Relaxed structures from a DFT study of O on N's site at the threading edge (a-type) dislocation in AlN (P63mc)

They can include metastable forms and reference structures, such as a clean host or a free molecule. Learned potentials proposed many of the starting structures, and made any amorphous part.

The defect in the dipole's cell (Al340N339O, charge +1), relaxed in r2SCAN:
680
Lattice="26.4386 0 -0.0002 1.6211 26.9622 -0.0001 0 0 9.9566" pbc="T T T"
Al 26.247 19.36 0.004
Al 20.444 21.816 0.01
Al 24.211 21.993 0.043
Al 27.396 22.11 0.001
O 20.747 18.814 1.725
N 8.966 9.059 1.818
N 22.144 16.235 1.844
N 18.946 0.186 1.903
N 22.214 0.179 1.904
N 15.657 0.309 1.902
N 25.518 0.289 1.902
N 2.402 0.447 1.899
N 12.328 0.515 1.901
N 5.724 0.603 1.9
N 9.022 0.645 1.901
N 20.586 2.823 1.896
N 17.345 2.882 1.897
N 23.828 2.852 1.896
N 0.667 2.963 1.897
N 14.06 3.032 1.899
N 3.985 3.127 1.898
N 7.349 3.313 1.901
N 10.708 3.26 1.9
N 19.017 5.507 1.89
N 22.199 5.486 1.889
N 25.393 5.545 1.892
N 15.817 5.61 1.895
N 2.183 5.68 1.897
N 12.55 5.811 1.902
N 5.482 5.899 1.905
N 8.974 6.246 1.927
N 20.656 8.18 1.879
N 23.722 8.199 1.88
N 17.607 8.259 1.879
N 26.772 8.313 1.881
N 14.613 8.432 1.877
N 3.322 8.51 1.877
N 11.731 8.704 1.856
N 6.184 8.795 1.852
N 19.192 10.927 1.87
N 22.178 10.882 1.87
N 25.158 10.976 1.873
N 16.247 11.102 1.873
N 1.657 11.18 1.876
N 13.347 11.347 1.869
N 4.563 11.417 1.869
N 7.468 11.638 1.854
N 10.462 11.61 1.855
N 20.691 13.58 1.857
N 23.637 13.624 1.862
N 17.771 13.761 1.866
N 26.542 13.856 1.875
N 14.874 14.016 1.873
N 3.022 14.075 1.875
N 11.953 14.232 1.868
N 5.961 14.262 1.869
N 8.961 14.316 1.866
N 19.273 16.375 1.851
N 24.99 16.525 1.868
N 1.472 16.742 1.879
N 16.407 16.688 1.874
N 4.433 16.91 1.878
N 13.468 16.883 1.874
N 7.445 16.995 1.875
N 10.471 16.987 1.874
N 23.325 19.201 1.85
N 18.069 19.335 1.872
N 26.245 19.392 1.885
N 2.812 19.542 1.887
N 15.089 19.526 1.878
N 5.879 19.644 1.885
N 12.048 19.638 1.881
N 8.968 19.679 1.883
N 20.516 21.746 1.934
N 24.056 21.902 1.909
N 17.064 22.052 1.905
N 27.375 22.086 1.906
N 4.18 22.23 1.897
N 13.796 22.231 1.895
N 7.39 22.313 1.893
N 10.587 22.315 1.892
N 18.891 24.534 1.908
N 22.213 24.452 1.915
N 25.552 24.579 1.909
N 2.44 24.748 1.902
N 15.547 24.76 1.902
N 5.734 24.892 1.898
N 12.256 24.916 1.898
N 8.999 24.96 1.897
Al 22.124 17.954 2.446
Al 18.954 2 2.476
Al 22.21 1.992 2.477
Al 15.677 2.122 2.475
Al 25.489 2.09 2.478
Al 2.359 2.243 2.477
Al 12.352 2.326 2.476
Al 5.695 2.411 2.476
Al 9.02 2.465 2.475
Al 20.602 4.625 2.476
Al 17.395 4.684 2.476
Al 23.808 4.652 2.476
Al 0.598 4.757 2.478
Al 14.149 4.83 2.478
Al 3.875 4.917 2.479
Al 10.826 5.047 2.506
Al 7.253 5.116 2.491
Al 19.104 7.303 2.477
Al 22.194 7.282 2.477
Al 25.284 7.341 2.478
Al 16.044 7.405 2.479
Al 1.906 7.472 2.481
Al 13.048 7.586 2.482
Al 4.889 7.662 2.481
Al 10.197 7.894 2.483
Al 7.686 7.962 2.492
Al 20.672 9.966 2.474
Al 23.694 9.987 2.475
Al 17.667 10.05 2.475
Al 26.69 10.108 2.477
Al 14.715 10.231 2.474
Al 3.194 10.307 2.475
Al 11.814 10.49 2.469
Al 6.09 10.563 2.472
Al 8.957 10.759 2.468
Al 19.185 12.702 2.47
Al 22.175 12.654 2.47
Al 25.152 12.757 2.474
Al 16.248 12.893 2.471
Al 1.634 12.976 2.474
Al 13.345 13.139 2.471
Al 4.549 13.201 2.474
Al 7.473 13.387 2.474
Al 10.437 13.363 2.473
Al 20.672 15.327 2.467
Al 23.645 15.382 2.47
Al 17.752 15.534 2.468
Al 26.525 15.649 2.474
Al 14.871 15.811 2.472
Al 3.007 15.865 2.477
Al 5.962 16.035 2.476
Al 11.94 16.007 2.474
Al 8.956 16.086 2.475
Al 19.294 18.114 2.452
Al 24.877 18.311 2.468
Al 1.368 18.529 2.482
Al 16.496 18.484 2.47
Al 4.378 18.692 2.478
Al 13.53 18.668 2.474
Al 7.433 18.775 2.476
Al 10.495 18.768 2.475
Al 22.477 20.881 2.455
Al 18.641 21.069 2.459
Al 25.825 21.136 2.496
Al 2.615 21.317 2.48
Al 15.359 21.299 2.469
Al 5.81 21.427 2.476
Al 12.16 21.421 2.472
Al 8.986 21.463 2.474
Al 20.536 23.609 2.467
Al 23.919 23.709 2.494
Al 17.161 23.849 2.474
Al 27.268 23.873 2.485
Al 4.124 24.018 2.478
Al 13.861 24.023 2.474
Al 7.38 24.104 2.476
Al 10.614 24.108 2.475
Al 22.196 26.289 2.479
Al 18.903 26.366 2.474
Al 25.513 26.387 2.483
Al 2.398 26.542 2.479
Al 15.574 26.568 2.475
Al 5.714 26.689 2.476
Al 12.27 26.722 2.474
Al 9 26.763 2.475
N 10.232 7.813 4.341
N 7.658 7.859 4.341
N 8.954 10.729 4.326
N 20.665 15.323 4.34
N 23.656 15.366 4.344
N 22.127 17.934 4.291
N 19.347 18.154 4.315
N 24.893 18.271 4.348
N 18.954 2.017 4.388
N 22.211 2.007 4.387
N 15.674 2.146 4.388
N 25.488 2.11 4.387
N 2.357 2.269 4.387
N 5.696 2.436 4.391
N 12.346 2.352 4.391
N 9.018 2.487 4.392
N 20.604 4.636 4.379
N 17.399 4.696 4.381
N 23.806 4.665 4.38
N 0.592 4.773 4.381
N 14.152 4.849 4.385
N 3.867 4.936 4.386
N 7.255 5.139 4.393
N 10.797 5.088 4.391
N 19.109 7.302 4.369
N 22.193 7.284 4.369
N 25.278 7.34 4.369
N 16.058 7.397 4.368
N 1.888 7.462 4.367
N 4.854 7.634 4.361
N 13.078 7.562 4.362
N 17.663 10.04 4.362
N 20.67 9.962 4.362
N 23.696 9.981 4.362
N 26.694 10.094 4.364
N 14.71 10.212 4.363
N 3.198 10.286 4.364
N 6.092 10.533 4.351
N 11.809 10.462 4.354
N 22.175 12.648 4.354
N 19.175 12.693 4.354
N 25.164 12.741 4.358
N 16.237 12.879 4.36
N 1.647 12.955 4.364
N 13.331 13.118 4.36
N 4.561 13.181 4.361
N 10.427 13.343 4.35
N 7.478 13.368 4.35
N 17.752 15.535 4.354
N 26.538 15.624 4.362
N 3.015 15.849 4.367
N 14.864 15.791 4.362
N 5.967 16.023 4.363
N 11.933 15.993 4.361
N 8.955 16.076 4.36
N 1.362 18.519 4.375
N 16.51 18.466 4.361
N 4.374 18.689 4.375
N 13.537 18.66 4.369
N 7.432 18.775 4.372
N 10.498 18.765 4.37
N 22.374 20.791 4.416
N 18.667 21.073 4.398
N 25.762 21.142 4.415
N 2.591 21.328 4.394
N 15.377 21.304 4.388
N 5.803 21.438 4.384
N 12.169 21.429 4.382
N 8.988 21.473 4.38
N 20.523 23.654 4.393
N 23.9 23.69 4.409
N 17.162 23.872 4.392
N 27.253 23.889 4.397
N 4.118 24.039 4.39
N 13.863 24.042 4.387
N 7.38 24.123 4.386
N 10.615 24.125 4.385
N 22.197 26.303 4.397
N 18.896 26.394 4.392
N 25.508 26.399 4.395
N 2.395 26.567 4.391
N 15.569 26.593 4.39
N 5.714 26.715 4.389
N 12.268 26.744 4.389
N 9.001 26.786 4.388
Al 12.555 5.82 4.939
Al 5.463 5.907 4.936
Al 8.959 6.304 4.863
Al 8.961 9 4.939
Al 22.151 16.206 4.948
Al 18.941 0.218 4.967
Al 22.217 0.211 4.968
Al 15.644 0.347 4.964
Al 25.522 0.32 4.968
Al 2.405 0.479 4.966
Al 12.319 0.545 4.962
Al 5.725 0.629 4.963
Al 9.019 0.669 4.961
Al 20.587 2.847 4.964
Al 17.342 2.907 4.962
Al 23.831 2.877 4.964
Al 0.668 2.99 4.962
Al 14.055 3.06 4.959
Al 3.984 3.154 4.96
Al 7.348 3.337 4.953
Al 10.703 3.293 4.952
Al 19.021 5.518 4.96
Al 22.2 5.499 4.961
Al 15.824 5.621 4.956
Al 25.389 5.559 4.959
Al 2.172 5.692 4.954
Al 20.656 8.178 4.962
Al 23.722 8.197 4.962
Al 17.608 8.253 4.962
Al 26.769 8.306 4.962
Al 14.617 8.416 4.962
Al 3.315 8.492 4.962
Al 11.726 8.671 4.953
Al 6.189 8.754 4.953
Al 19.185 10.914 4.962
Al 22.179 10.872 4.963
Al 25.167 10.96 4.963
Al 16.236 11.084 4.962
Al 1.669 11.156 4.963
Al 13.331 11.321 4.959
Al 4.575 11.391 4.961
Al 7.476 11.607 4.958
Al 10.447 11.579 4.957
Al 20.685 13.564 4.962
Al 23.648 13.602 4.962
Al 17.757 13.744 4.961
Al 26.562 13.825 4.963
Al 3.039 14.05 4.964
Al 14.853 13.989 4.96
Al 5.973 14.241 4.963
Al 11.935 14.208 4.962
Al 8.959 14.298 4.961
Al 19.273 16.369 4.959
Al 25.012 16.479 4.964
Al 1.485 16.716 4.97
Al 16.39 16.66 4.962
Al 4.443 16.894 4.969
Al 13.456 16.863 4.966
Al 7.448 16.985 4.966
Al 10.466 16.975 4.965
Al 20.822 18.921 5.027
Al 23.374 19.103 4.982
Al 18.059 19.313 4.967
Al 26.24 19.36 4.983
Al 2.81 19.533 4.976
Al 15.093 19.511 4.971
Al 5.879 19.643 4.971
Al 12.05 19.634 4.968
Al 8.969 19.678 4.968
Al 20.388 21.879 4.995
Al 24.016 21.903 5.039
Al 17.044 22.084 4.975
Al 27.366 22.104 4.986
Al 4.179 22.246 4.973
Al 13.793 22.246 4.968
Al 7.391 22.327 4.968
Al 10.587 22.328 4.967
Al 22.205 24.493 4.977
Al 18.866 24.592 4.97
Al 25.552 24.604 4.981
Al 2.443 24.777 4.973
Al 15.534 24.793 4.967
Al 5.737 24.917 4.968
Al 12.25 24.939 4.965
Al 8.999 24.981 4.965
N 11.731 8.704 6.834
N 6.184 8.794 6.83
N 8.966 9.059 6.797
N 19.192 10.931 6.848
N 22.177 10.884 6.848
N 13.347 11.347 6.848
N 4.563 11.416 6.847
N 7.468 11.638 6.832
N 10.463 11.61 6.833
N 20.691 13.587 6.836
N 23.64 13.62 6.839
N 17.777 13.775 6.846
N 11.954 14.231 6.847
N 5.962 14.262 6.847
N 8.962 14.316 6.845
N 22.15 16.226 6.804
N 19.288 16.422 6.833
N 20.83 19.075 6.838
N 23.398 19.145 6.846
N 18.039 19.341 6.844
N 18.945 0.189 6.882
N 22.212 0.181 6.882
N 15.654 0.315 6.881
N 25.516 0.287 6.88
N 2.401 0.446 6.878
N 12.327 0.516 6.879
N 5.724 0.603 6.878
N 9.022 0.646 6.88
N 20.586 2.825 6.874
N 17.344 2.884 6.875
N 23.828 2.852 6.875
N 0.667 2.962 6.875
N 14.059 3.034 6.877
N 3.985 3.126 6.876
N 7.349 3.313 6.88
N 10.707 3.26 6.879
N 19.017 5.508 6.869
N 22.199 5.487 6.868
N 25.393 5.545 6.87
N 15.817 5.611 6.873
N 2.183 5.68 6.875
N 12.549 5.812 6.88
N 5.482 5.899 6.883
N 8.974 6.245 6.905
N 20.656 8.181 6.858
N 23.722 8.199 6.858
N 17.607 8.261 6.858
N 26.772 8.313 6.859
N 14.614 8.434 6.856
N 3.323 8.509 6.855
N 25.159 10.974 6.85
N 16.249 11.107 6.852
N 1.659 11.177 6.854
N 26.547 13.849 6.853
N 14.874 14.016 6.851
N 3.024 14.074 6.853
N 25.006 16.507 6.851
N 1.478 16.739 6.859
N 16.404 16.688 6.851
N 4.436 16.91 6.856
N 13.467 16.882 6.853
N 7.446 16.995 6.854
N 10.471 16.987 6.853
N 26.265 19.383 6.864
N 2.82 19.541 6.865
N 15.083 19.525 6.858
N 5.881 19.644 6.862
N 12.046 19.638 6.859
N 8.968 19.679 6.861
N 20.426 21.818 6.881
N 24.003 21.862 6.927
N 17.05 22.06 6.88
N 27.362 22.08 6.888
N 4.177 22.229 6.876
N 13.793 22.231 6.873
N 7.389 22.313 6.871
N 10.586 22.316 6.87
N 22.201 24.459 6.895
N 18.881 24.553 6.888
N 25.541 24.57 6.893
N 2.436 24.745 6.882
N 15.543 24.764 6.88
N 5.733 24.892 6.877
N 12.255 24.917 6.876
N 8.998 24.96 6.875
Al 11.815 10.49 7.447
Al 6.09 10.563 7.45
Al 8.958 10.759 7.447
Al 19.186 12.707 7.449
Al 22.174 12.656 7.448
Al 16.252 12.9 7.449
Al 13.346 13.139 7.449
Al 20.675 15.341 7.442
Al 23.648 15.378 7.446
Al 17.766 15.559 7.445
Al 22.151 17.938 7.435
Al 19.345 18.192 7.443
Al 22.088 20.635 7.366
Al 18.623 21.073 7.436
Al 25.769 21.132 7.431
Al 15.355 21.298 7.448
Al 18.954 2.002 7.455
Al 22.21 1.992 7.455
Al 15.676 2.125 7.454
Al 25.488 2.088 7.455
Al 2.358 2.242 7.455
Al 12.352 2.327 7.455
Al 5.694 2.411 7.454
Al 9.019 2.465 7.454
Al 20.602 4.625 7.454
Al 17.395 4.685 7.454
Al 23.808 4.652 7.455
Al 0.598 4.756 7.455
Al 14.149 4.832 7.457
Al 3.875 4.917 7.457
Al 10.826 5.048 7.485
Al 7.252 5.116 7.47
Al 19.104 7.304 7.455
Al 22.193 7.282 7.455
Al 25.284 7.341 7.456
Al 16.044 7.406 7.457
Al 1.906 7.471 7.459
Al 13.048 7.587 7.46
Al 4.889 7.662 7.46
Al 10.198 7.894 7.461
Al 7.687 7.961 7.47
Al 20.672 9.968 7.452
Al 23.694 9.987 7.453
Al 17.668 10.053 7.453
Al 26.69 10.106 7.455
Al 14.717 10.233 7.452
Al 3.195 10.306 7.453
Al 25.154 12.755 7.452
Al 1.637 12.973 7.453
Al 4.551 13.2 7.452
Al 7.474 13.387 7.453
Al 10.437 13.363 7.452
Al 26.535 15.639 7.454
Al 14.873 15.809 7.451
Al 3.011 15.864 7.455
Al 5.964 16.035 7.455
Al 11.94 16.006 7.453
Al 8.957 16.086 7.453
Al 24.906 18.293 7.453
Al 1.378 18.529 7.459
Al 16.495 18.481 7.451
Al 4.382 18.692 7.456
Al 13.528 18.667 7.453
Al 7.434 18.775 7.454
Al 10.495 18.767 7.453
Al 2.606 21.316 7.452
Al 5.809 21.427 7.453
Al 12.159 21.421 7.451
Al 8.986 21.463 7.452
Al 20.524 23.632 7.457
Al 23.898 23.661 7.451
Al 17.156 23.855 7.454
Al 27.258 23.867 7.457
Al 4.121 24.017 7.455
Al 13.859 24.024 7.453
Al 7.38 24.104 7.454
Al 10.613 24.108 7.453
Al 22.198 26.289 7.456
Al 18.899 26.374 7.455
Al 25.507 26.38 7.454
Al 2.396 26.54 7.456
Al 15.572 26.57 7.453
Al 5.713 26.689 7.454
Al 12.27 26.722 7.453
Al 9 26.763 7.453
N 19.109 7.302 9.347
N 22.193 7.283 9.348
N 25.278 7.34 9.347
N 16.058 7.396 9.346
N 1.889 7.462 9.346
N 4.854 7.634 9.339
N 13.078 7.562 9.34
N 10.232 7.813 9.319
N 7.658 7.859 9.32
N 17.662 10.038 9.34
N 20.67 9.96 9.34
N 23.696 9.979 9.341
N 26.695 10.092 9.342
N 14.71 10.212 9.341
N 3.198 10.287 9.342
N 6.092 10.533 9.329
N 11.809 10.462 9.332
N 8.954 10.729 9.305
N 22.175 12.643 9.332
N 19.173 12.689 9.332
N 25.167 12.737 9.337
N 16.237 12.879 9.338
N 1.648 12.955 9.343
N 13.332 13.118 9.339
N 4.561 13.181 9.339
N 10.427 13.343 9.329
N 7.478 13.368 9.328
N 20.664 15.313 9.316
N 23.66 15.351 9.324
N 17.755 15.537 9.33
N 26.538 15.625 9.343
N 3.016 15.848 9.346
N 14.865 15.791 9.342
N 5.968 16.023 9.341
N 11.934 15.992 9.339
N 8.955 16.076 9.339
N 22.148 17.873 9.29
N 19.342 18.157 9.311
N 24.896 18.281 9.342
N 16.506 18.465 9.345
N 13.535 18.659 9.348
N 10.497 18.765 9.349
N 18.954 2.015 9.366
N 22.21 2.009 9.366
N 15.675 2.144 9.367
N 25.49 2.114 9.364
N 2.358 2.27 9.365
N 5.697 2.436 9.369
N 12.346 2.351 9.37
N 9.019 2.487 9.37
N 20.604 4.636 9.358
N 17.399 4.696 9.359
N 23.806 4.665 9.358
N 0.593 4.774 9.359
N 14.152 4.848 9.364
N 3.867 4.937 9.364
N 7.255 5.139 9.371
N 10.798 5.087 9.369
N 1.366 18.519 9.356
N 4.376 18.688 9.353
N 7.433 18.774 9.35
N 21.967 20.609 9.382
N 18.65 21.073 9.383
N 25.79 21.143 9.38
N 2.6 21.327 9.369
N 15.374 21.305 9.368
N 5.805 21.438 9.362
N 12.168 21.43 9.36
N 8.988 21.473 9.359
N 20.531 23.632 9.388
N 23.913 23.707 9.382
N 17.161 23.871 9.372
N 27.259 23.893 9.375
N 4.12 24.04 9.368
N 13.863 24.042 9.366
N 7.38 24.123 9.364
N 10.615 24.125 9.363
N 22.199 26.3 9.376
N 18.899 26.387 9.374
N 25.511 26.414 9.369
N 2.397 26.57 9.368
N 15.57 26.593 9.369
N 5.715 26.716 9.367
N 12.268 26.744 9.367
N 9.001 26.786 9.366
Al 8.958 6.304 9.841
Al 18.941 0.216 9.945
Al 22.216 0.214 9.946
Al 15.646 0.343 9.943
Al 25.527 0.328 9.945
Al 2.407 0.481 9.944
Al 12.32 0.544 9.94
Al 5.726 0.629 9.941
Al 9.019 0.669 9.939
Al 20.586 2.847 9.942
Al 17.342 2.906 9.941
Al 23.831 2.878 9.941
Al 0.669 2.992 9.94
Al 14.056 3.059 9.937
Al 3.985 3.154 9.938
Al 7.348 3.337 9.931
Al 10.703 3.292 9.931
Al 19.02 5.518 9.938
Al 22.2 5.499 9.939
Al 15.824 5.62 9.934
Al 25.39 5.559 9.937
Al 2.173 5.692 9.933
Al 12.555 5.819 9.918
Al 5.464 5.907 9.914
Al 20.656 8.177 9.94
Al 23.723 8.196 9.94
Al 17.608 8.252 9.94
Al 26.77 8.305 9.941
Al 14.617 8.416 9.94
Al 3.316 8.492 9.94
Al 11.727 8.671 9.931
Al 6.189 8.754 9.932
Al 8.961 9 9.917
Al 19.184 10.912 9.94
Al 22.179 10.869 9.941
Al 25.168 10.957 9.942
Al 16.236 11.084 9.939
Al 1.669 11.156 9.941
Al 13.332 11.321 9.938
Al 4.575 11.391 9.94
Al 7.476 11.607 9.937
Al 10.447 11.579 9.936
Al 20.683 13.558 9.937
Al 23.651 13.593 9.941
Al 17.758 13.745 9.936
Al 26.561 13.826 9.941
Al 3.04 14.05 9.943
Al 14.854 13.988 9.939
Al 5.974 14.241 9.942
Al 11.936 14.208 9.94
Al 8.959 14.298 9.939
Al 22.152 16.179 9.94
Al 19.279 16.375 9.928
Al 25.007 16.478 9.938
Al 1.486 16.716 9.948
Al 16.393 16.659 9.939
Al 4.444 16.893 9.947
Al 13.456 16.863 9.943
Al 7.448 16.984 9.944
Al 10.467 16.975 9.943
Al 20.856 18.992 9.869
Al 23.346 19.088 9.929
Al 18.061 19.313 9.94
Al 15.092 19.512 9.946
Al 5.881 19.643 9.949
Al 12.049 19.634 9.946
Al 8.969 19.678 9.946
Al 17.051 22.078 9.95
Al 13.793 22.246 9.946
Al 7.392 22.327 9.946
Al 10.587 22.328 9.945
Al 18.873 24.577 9.947
Al 15.536 24.791 9.945
Al 5.739 24.918 9.946
Al 12.251 24.939 9.943
Al 8.999 24.982 9.943
Al 2.815 19.533 9.955
Al 4.185 22.247 9.95
Al 22.203 24.489 9.954
Al 25.573 24.634 9.952
Al 2.449 24.782 9.95
